Calculated properties

bare Ga₂O₃(010) in its β phase, ordered monolayer of the phosphonic acid C4H11O3P (R-PO(OH)2 → RPO3H* + H*, R = butyl, H* on a surface anion), 4.37 molecules per nm², 3 per cell by BEEF-vdW on rev-vdW-DF2 geometries (remark: this kind of calculation missed its lab check; such changes were mostly too negative; protons moved, so the layer isn't quite the equation's product) → change in work function after coating, taken as the vacuum-level step with band bending neglected -1.10 eV